First-principles data

3C-SiC in F-43m, interstitial Pt, in the lowest form on its migration path / hybrid DFT (HSE06) (remark: a rival form or path lies close; not checked against measurements) / relaxation volume in charge state +2 with the Fermi level at the valence band maximum: 23.0 Å^3 / charge-state +2 relaxation volume, Fermi level pinned to the conduction band edge: 22.2 Å^3